PBEsol on rescaled r2SCAN geometries predicts that cleavage fracture on (110) planes in vanadium mononitride (Fm-3m, no. 225) (both surfaces V–N terminated, initial interplanar distance 1.45 Å at the cleavage plane) (remark: not checked against measurements; a lower magnetic state may have been missed; may be of another magnetic state; in r2SCAN the structure is unstable, or nearly so, even before it's strained) has a rigid work of separation (both faces together, unrelaxed) of 5.84 J/m².
r2SCAN predicts that cleavage on the (100) plane of TaP (I41md) (NbAs-type structure, a cut that shares one atomic plane's atoms between the two sides, with P outermost on one side and Ta and P on the other) (remark: not checked against measurements; r2SCAN probably overstates the clean faces' magnetism) has a rigid work of separation (both faces together, unrelaxed) of 6.33 J/m², a peak traction (in rigid separation) of 42.5 GPa, an opening at the peak traction of 0.6 Å and a rigid work of separation per broken bond of 1.50 eV.
PBEsol on rescaled r2SCAN geometries gives cleavage fracture on (110) planes in tantalum mononitride (Fm-3m, no. 225) (both surfaces Ta–N terminated, initial interplanar distance 1.55 Å at the cleavage plane) (remark: not checked against measurements; may be of another magnetic state; in r2SCAN the structure is unstable, or nearly so, even before it's strained; the slab has begun to turn into another phase) a rigid work of separation (both faces together, unrelaxed) of 5.41 J/m².